DFT results

Formula & Symmetry & Theory & Formation energy [eV/atom] \\
\hline
Zr2Ti3Ir & R-3m & PBEsol & -0.46 \\